Calculated properties

In5SnSb2AsTe in P1, +1% isotropic strain within the (001) plane | GGA-PBEsol | mean atomic volume: 34 Å^3/atom
HfTa2Te6 in C2/m, under 3 GPa pressure | vdW-DF2 | average DOS within approximately ±0.2 eV of the Fermi level: 0.551 states/eV per atom
IrCuZnGa in I-4m2 | PET-OMat-S (machine-learned potential) | VRH shear modulus G: 52.75 GPa | VRH-averaged elastic modulus E: 142.8 GPa | elastic stiffness coefficient c11: 205.0 GPa | elastic stiffness coefficient c12: 136.1 GPa | elastic stiffness coefficient c13: 145.8 GPa | elastic stiffness coefficient c33: 202.7 GPa
ordered Hg0.8Zn0.2Se0.4Te0.6 in R3m | MACE-MPA-0 (machine-learned potential) | ΔEf: -0.2 eV/atom
HgPb3S2SeTe in I4mm | GGA-PBEsol | calculated band gap: 0.0 eV
Ta3Pd2PtIn3 in P-62m | DFT-LDA (remark: doubtful: it includes the strain energy of another functional's geometry) | ΔEf: -0.1 eV/atom
Mo5CrN6 in C2/m | GGA-PBEsol | magnetic moment: 0.3 Bohr magnetons per atom
Sc4RuIr in I422, under 4 GPa pressure | TM | mean atomic volume: 19 Å^3/atom